DFT results

## GaN(0001) contacted by Pd(001), with hydrogen in an interstitial site at the interface, areal density 1.42 × 10¹⁴ cm⁻²
r2SCAN results
remark: a lone dopant may differ; an idealized interface; this method failed its lab check on Si and Ge
change in n-type Schottky barrier height (doped − undoped): -0.02 eV

## Be substituting for Ga at the Pt(001)/GaN(0001) interface, areal density 0.71 × 10¹⁴ cm⁻²
r2SCAN results
remark: an idealized interface; this method failed its lab check on Si and Ge
change in n-type Schottky barrier height (doped − undoped): 0.03 eV

## interstitial O at the type-B CoSi2(111)/Si(111) interface, areal density 1.95 × 10¹⁴ cm⁻²
HSE06 results
remark: an idealized interface; the same calculation in r2SCAN failed its lab check
change in n-type Schottky barrier height (doped − undoped): -0.07 eV

## ruthenium substitution for nickel at the NiGe(001)/Ge(001) interface, areal density 1.03 × 10¹⁴ cm⁻²
HSE06 results
remark: the Fermi level reaches a band edge; a coarse k-mesh; an idealized interface; the same calculation in r2SCAN failed its lab check
change in n-type Schottky barrier height (doped − undoped): 0.02 eV

## B in place of Si at the interface of WSi2(110) on Si(111), 0.49×10¹⁴ per cm²
r2SCAN results
remark: an idealized interface; this method failed its lab check
change in n-type Schottky barrier height (doped − undoped): 0.12 eV

## substitutional Sn on the Ge site at the NiGe(212)/Ge(001) interface, areal density 1.55 × 10¹⁴ cm⁻²
r2SCAN results
remark: the Fermi level reaches a band edge; an idealized interface; this method failed its lab check
change in n-type Schottky barrier height (doped − undoped): -0.02 eV

## substitutional P on the Si site at the HfSi2(010)/Si(001) interface, areal density 0.42 × 10¹⁴ cm⁻²
r2SCAN results
remark: an idealized interface; this method failed its lab check
change in n-type Schottky barrier height (doped − undoped): -0.02 eV

## substitutional Sb on the Ge site at the PtGe2(100)/Ge(001) interface, areal density 1.55 × 10¹⁴ cm⁻²
HSE06 results
remark: the Fermi level reaches a band edge; a coarse k-mesh; a lone dopant may differ; an idealized interface; the same calculation in r2SCAN failed its lab check
change in n-type Schottky barrier height (doped − undoped): -0.18 eV

## lanthanum substitution for cobalt at the CoSi2(110)/Si(110) interface, areal density 1.59 × 10¹⁴ cm⁻²
r2SCAN results
remark: another sort of site lies lower; a lone dopant may differ; an idealized interface; this method failed its lab check
change in n-type Schottky barrier height (doped − undoped): -0.07 eV

## substitutional B on the Si site at the TiN(111)/4H-SiC(0001) interface, areal density 3.05 × 10¹⁴ cm⁻²
HSE06 results
remark: an idealized interface; the same calculation in r2SCAN failed its lab check on Si and Ge
change in n-type Schottky barrier height (doped − undoped): 1.06 eV

## Be_Ga substitutional defect at the HfN(111)/GaN(0001) heterointerface, areal density 0.71 × 10¹⁴ cm⁻²
r2SCAN results
remark: another sort of site lies lower; an idealized interface; this method failed its lab check on Si and Ge
change in n-type Schottky barrier height (doped − undoped): 0.18 eV

## substitutional Sn on the Si site at the Ti5Si3(10-11)/Si(001) interface, areal density 1.69 × 10¹⁴ cm⁻²
r2SCAN results
remark: another sort of site lies lower; an idealized interface; this method failed its lab check
change in n-type Schottky barrier height (doped − undoped): -0.01 eV

## As in place of Si at the interface of C49-TiSi2(021) on Si(110), 1.19×10¹⁴ per cm²
r2SCAN results
remark: an idealized interface; this method failed its lab check
change in n-type Schottky barrier height (doped − undoped): -0.13 eV

## substitutional In on the Ge site at the NiGe(010)/Ge(001) interface, areal density 1.55 × 10¹⁴ cm⁻²
r2SCAN results
remark: the Fermi level reaches a band edge; an idealized interface; this method failed its lab check
change in n-type Schottky barrier height (doped − undoped): 0.03 eV

## Pt substituting for Co at the CoSi2(001)/Si(001) interface with a half monolayer of Co, areal density 1.69 × 10¹⁴ cm⁻²
r2SCAN results
remark: an idealized interface; this method failed its lab check
change in n-type Schottky barrier height (doped − undoped): -0.11 eV

## F_i at the C49-TiSi2(010)/Si(001) interface, areal density 1.69 × 10¹⁴ cm⁻²
r2SCAN results
remark: another sort of site lies lower; a lone dopant may differ; an idealized interface; this method failed its lab check
change in n-type Schottky barrier height (doped − undoped): 0.03 eV

## substitutional B on the Si site at the ScSi(010)/Si(001) interface, areal density 1.69 × 10¹⁴ cm⁻²
HSE06 results
remark: another sort of site lies lower; a nearly equal site gives another shift; the Fermi level reaches a band edge; a lone dopant may differ; an idealized interface; the same calculation in r2SCAN failed its lab check
change in n-type Schottky barrier height (doped − undoped): 0.13 eV

## interfacial S_Si in the C49-TiSi2(010)/Si(001) contact, areal density 0.84 × 10¹⁴ cm⁻²
r2SCAN results
remark: a nearly equal site gives another shift; an idealized interface; this method failed its lab check
change in n-type Schottky barrier height (doped − undoped): 0.01 eV

## substitutional Sb on the Si site at the TiSi(111)/Si(001) interface, areal density 0.56 × 10¹⁴ cm⁻²
r2SCAN results
remark: an idealized interface; this method failed its lab check
change in n-type Schottky barrier height (doped − undoped): -0.06 eV

## substitutional Sb on the Si site at the WSi2(110)/Si(111) interface, areal density 1.95 × 10¹⁴ cm⁻²
HSE06 results
remark: a nearly equal site gives another shift; an idealized interface; the same calculation in r2SCAN failed its lab check
change in n-type Schottky barrier height (doped − undoped): -0.38 eV

## tungsten substitution for titanium at the TiN(001)/Si(001) interface, areal density 0.67 × 10¹⁴ cm⁻²
r2SCAN results
remark: an idealized interface; this method failed its lab check
change in n-type Schottky barrier height (doped − undoped): -0.01 eV

## Sb in place of Si at the interface of CoSi2(001) on Si(001), sevenfold, 0.84×10¹⁴ per cm²
r2SCAN results
remark: a nearly equal site gives another shift; an idealized interface; this method failed its lab check
change in n-type Schottky barrier height (doped − undoped): -0.04 eV

## Pt in place of Zr at the interface of ZrB2(0001) on GaN(0001), 2.85×10¹⁴ per cm²
HSE06 results
remark: carriers limit the shift; a lone dopant may differ; an idealized interface; the same calculation in r2SCAN failed its lab check on Si and Ge
change in n-type Schottky barrier height (doped − undoped): -0.49 eV

## substitutional Bi on the Ge site at the NiGe(010)/Ge(001) interface, areal density 1.55 × 10¹⁴ cm⁻²
HSE06 results
remark: a coarse k-mesh; an idealized interface; the same calculation in r2SCAN failed its lab check
change in n-type Schottky barrier height (doped − undoped): -0.14 eV

## Au(001) contact on β-Ga2O3(100) with Ga replaced by Si at the interface, areal density 2.83 × 10¹⁴ cm⁻²
r2SCAN results
remark: the Fermi level reaches a band edge; a lone dopant may differ; an idealized interface; this method failed its lab check on Si and Ge
change in n-type Schottky barrier height (doped − undoped): -0.25 eV

## N substituting for Ge or Si at the PtSi(110)/Si0.5Ge0.5(111) interface, areal density 1.25 × 10¹⁴ cm⁻²
HSE06 results
remark: another sort of site lies lower; the Fermi level reaches a band edge; a coarse k-mesh; an idealized interface; the same calculation in r2SCAN failed its lab check
change in n-type Schottky barrier height (doped − undoped): -0.02 eV

## substitutional N on the Si site at the NiSi(212)/Si(001) interface, areal density 0.84 × 10¹⁴ cm⁻²
r2SCAN results
remark: another sort of site lies lower; an idealized interface; this method failed its lab check
change in n-type Schottky barrier height (doped − undoped): 0.01 eV

## B in place of Si at the interface of C54-TiSi2(111) on Si(001), 1.12×10¹⁴ per cm²
r2SCAN results
remark: another sort of site lies lower; a lone dopant may differ; an idealized interface; this method failed its lab check
change in n-type Schottky barrier height (doped − undoped): 0.08 eV

## substitutional P on the Si site at the TaSi2(10-10)/Si(001) interface, areal density 0.56 × 10¹⁴ cm⁻²
r2SCAN results
remark: an idealized interface; this method failed its lab check
change in n-type Schottky barrier height (doped − undoped): 0.00 eV

## NiGe(001)/Ge(001) interface with Si substituted for Ge, areal density 1.03 × 10¹⁴ cm⁻²
r2SCAN results
remark: the Fermi level reaches a band edge; an idealized interface; this method failed its lab check
change in n-type Schottky barrier height (doped − undoped): 0.00 eV

## Se in place of Si at the interface of Al(001) on Si(001), 0.42×10¹⁴ per cm²
r2SCAN results
remark: an idealized interface; this method failed its lab check
change in n-type Schottky barrier height (doped − undoped): -0.07 eV

## tellurium substitution for nitrogen at the ZrB2(0001)/GaN(0001) interface, areal density 2.85 × 10¹⁴ cm⁻²
r2SCAN results
remark: carriers limit the shift; a lone dopant may differ; an idealized interface; this method failed its lab check on Si and Ge
change in n-type Schottky barrier height (doped − undoped): -0.67 eV